Simulation summary

Crystal & Space group & Functional & Electron mean free path at 300 K [nm] \\
\hline
TiP-type ZrAs & P63/mmc & phonons alone in PBEsol, at 300 K & 9.8 \\
tetragonal SnP & - & phonons alone in PBEsol, at 300 K & 16.0 \\
NaCa$_3$N & P6$_3$/mmc & phonons alone in PBEsol, at 300 K & 16.7 \\
Li$_2$Tl & Cmcm & phonons alone in PBEsol, at 300 K & 8.3 \\